{"formula": "a-InGaZnO (In:Ga:Zn = 1:3:6)", "case": "O atom (bonded to 1 Ga and 2 Zn; to 1 Ga and 3 Zn without the defect; 2.86 Å from the defect) at an O vacancy holding one H (charge -1; as H on metal; the missing O was bonded to 2 Ga and 2 Zn; nearest metals Ga at 1.3 Å, Zn at 1.8 Å, Zn at 2.0 Å, Zn at 3.1 Å and Ga at 3.6 Å)", "xc": "LAK on r²SCAN geometries", "remark": "such values missed their lab check; a learned potential made the glass; metals trap two of the electrons, and in HSE06 such forms are almost never as stable as charge +1; includes a lasting rearrangement of the glass", "C_Q(¹⁷O) [MHz]": 4.07}
{"formula": "a-InGaZnO (In:Ga:Zn = 2:1:1)", "case": "O atom (bonded to 3 Ga; 3.35 Å from the defect) at an O vacancy (charge 0; the missing O was bonded to 2 In, 1 Ga and 1 Zn; nearest metals Ga at 1.7 Å, In at 2.0 Å, In at 2.2 Å, Zn at 2.2 Å and Zn at 3.1 Å)", "xc": "LAK on r²SCAN geometries", "remark": "such values missed their lab check; a learned potential made the glass; it may ionize in a larger cell", "C_Q(¹⁷O) [MHz]": 4.12}
{"formula": "InGaZnO4 in the amorphous phase", "case": "O atom (bonded to 1 Ga and 3 Zn; 3.18 Å from the defect) at interstitial H (charge +1; as a hydroxyl; nearest metals Ga at 2.3 Å, Zn at 2.6 Å, In at 2.8 Å, In at 2.9 Å and In at 3.0 Å)", "xc": "r2SCAN", "remark": "such values missed their lab check; a learned potential made the glass; includes a lasting rearrangement of the glass", "C_Q(¹⁷O) [MHz]": -1.90, "EFG tensor asymmetry": 0.27}
{"formula": "a-InGaZnO (In:Ga:Zn = 1:2:1)", "case": "O atom (bonded to 1 In, 1 Ga and 1 Zn; 2.90 Å from the defect) at an O vacancy (charge 0; the missing O was bonded to 1 In, 2 Ga and 1 Zn; nearest metals Ga at 1.6 Å, In at 1.6 Å, Zn at 1.9 Å, Ga at 3.2 Å and Ga at 3.2 Å)", "xc": "r2SCAN", "remark": "such values missed their lab check; a learned potential made the glass; includes a lasting rearrangement of the glass", "C_Q(¹⁷O) [MHz]": 5.12, "EFG tensor asymmetry": 0.30}
{"formula": "amorphous In-Ga-Zn oxide (In:Ga:Zn = 3:1:1)", "case": "O atom (bonded to 3 In and 1 Zn at 2.07 to 2.20 Å), defect-free, quenched sample 2", "xc": "r2SCAN", "remark": "such values missed their lab check; a learned potential made the glass", "C_Q(¹⁷O) [MHz]": 2.45, "EFG tensor asymmetry": 0.20}
{"formula": "a-InGaZnO (In:Ga:Zn = 5:1:6)", "case": "O atom (bonded to 1 In and 3 Zn; 3.29 Å from the defect) at an O vacancy holding two H (charge +2; as one H on metal and a hydroxyl; the missing O was bonded to 1 In and 3 Zn; nearest metals Zn at 1.8 Å, In at 2.0 Å, Zn at 2.4 Å, Zn at 2.4 Å and In at 3.6 Å)", "xc": "LAK on r²SCAN geometries", "remark": "such values missed their lab check; a learned potential made the glass; includes a lasting rearrangement of the glass", "C_Q(¹⁷O) [MHz]": -1.72}
{"formula": "a-InGaZnO (In:Ga:Zn = 4:1:1)", "case": "O atom (bonded to 2 In and 1 Zn; to 3 In and 1 Zn without the defect; 3.34 Å from the defect) at an O vacancy (charge 0; the missing O was bonded to 3 In and 1 Zn; nearest metals In at 1.9 Å, In at 2.0 Å, In at 2.4 Å, Zn at 2.7 Å and Ga at 3.6 Å)", "xc": "LAK on r²SCAN geometries", "remark": "such values missed their lab check; a learned potential made the glass; it may ionize in a larger cell", "C_Q(¹⁷O) [MHz]": 5.45}
{"formula": "a-InGaZnO (In:Ga:Zn = 5:1:3)", "case": "O atom (bonded to 3 In; to 4 In without the defect; 3.58 Å from the defect) at an O vacancy holding one H (charge -1; as H on metal; the missing O was bonded to 3 In and 1 Zn; nearest metals In at 1.9 Å, Zn at 2.3 Å, In at 2.3 Å, In at 2.5 Å and In at 3.7 Å)", "xc": "LAK on r²SCAN geometries", "remark": "such values missed their lab check; a learned potential made the glass; it may ionize in a larger cell; metals trap two of the electrons, and in HSE06 such forms are almost never as stable as charge +1; the sign means little, as η is near 1", "C_Q(¹⁷O) [MHz]": 3.56}
{"formula": "a-InGaZnO (In:Ga:Zn = 1:1:2)", "case": "O atom (bonded to 1 In, 1 Ga and 2 Zn; to 1 In, 1 Ga and 1 Zn without the defect; 2.67 Å from the defect) at interstitial H (charge +1; as a hydroxyl; nearest metals Zn at 2.2 Å, Zn at 2.4 Å, Zn at 2.5 Å, Ga at 2.5 Å and In at 2.7 Å)", "xc": "LAK on r²SCAN geometries", "remark": "such values missed their lab check; a learned potential made the glass", "C_Q(¹⁷O) [MHz]": 3.13}
{"formula": "a-InGaZnO (In:Ga:Zn = 1:3:2)", "case": "O atom (bonded to 1 In, 1 Ga and 1 Zn; 2.95 Å from the defect) at an O vacancy (charge 0; the missing O was bonded to 2 In and 1 Ga; nearest metals In at 1.6 Å, Ga at 1.9 Å, In at 2.0 Å, Ga at 3.2 Å and Ga at 3.2 Å)", "xc": "HSE06 on r²SCAN geometries", "remark": "such values missed their lab check; a learned potential made the glass", "C_Q(¹⁷O) [MHz]": 4.74}